Simulation summary

1. amorphous InGaZnO4, In atom (bonded to 4 O and 1 H; to 5 O without the defect; 1.98 Å from the defect) at an O vacancy holding one H (charge -1; as H on metal; the missing O was bonded to 1 In, 1 Ga and 1 Zn; nearest metals Ga at 1.7 Å, Zn at 1.7 Å, In at 2.4 Å, Ga at 2.6 Å and In at 2.9 Å): r2SCAN (remark: not checked against measurements; a learned potential made the glass; it may ionize in a larger cell; metals trap two of the electrons, and in HSE06 such forms are almost never as stable as charge +1; without the cell's charged background, about 0.2 eV higher per unit of positive charge; with the core hole its sign may differ) initial-state In 1s binding energy relative to the average for indium in the defect-free film 0.55 eV, change in the atom's initial-state In 1s binding energy on introducing the defect -0.18 eV
2. amorphous InGaO_x (In/Ga = 2/1), O atom (bonded to 2 In and 1 Ga; 2.99 Å from the defect) at an O vacancy holding one H (charge +1; as H on metal; the missing O was bonded to 2 In and 1 Ga; nearest metals Ga at 1.9 Å, In at 2.1 Å, In at 2.2 Å, In at 3.4 Å and In at 3.6 Å): r2SCAN (remark: such values missed their lab check; a learned potential made the glass) nuclear quadrupole coupling constant C_Q of ¹⁷O -6.26 MHz, electric field gradient asymmetry parameter 0.74
3. α-cristobalite SiO2(101) with single silanols (one OH per surface Si) at 4.9 per nm², reaction O-WCl4* + NH3 → O-WCl3(NH2)* + HCl (co-reactant's ligand exchange; following O-H* + WCl5 → O-WCl4* + HCl; the grafted W is bonded to one O and one OH of the surface), 1.63 nm² supercell: r2SCAN+rVV10 (remark: the saddle may be that of another motion) Bader charge on the reacting W atom in the transition state 2.46 e, Bader charge on the reacting Cl atom in the transition state -0.37 e, Bader charge on the reacting N atom in the transition state -1.21 e, Bader charge on the reacting H atom in the transition state 0.35 e
4. gas-phase protolysis Rh(EtCp)(CO)2 + HCOOH → Rh(HCOO)(CO)2 + EtCpH, EtCpH: 1-ethylcyclopentadiene: transition-state theory with Eckart tunneling on ωB97M-V//ωB97X-D3(BJ) (remark: this method missed its lab check on rates; part of the path wasn't followed, so the barrier may be higher) log₁₀[k_∞(100 °C)/(cm³ molec⁻¹ s⁻¹)] -28.3, log₁₀[k_∞(200 °C)/(cm³ molec⁻¹ s⁻¹)] -25.6, log₁₀[k_∞(300 °C)/(cm³ molec⁻¹ s⁻¹)] -23.8, log₁₀[k_∞(400 °C)/(cm³ molec⁻¹ s⁻¹)] -22.5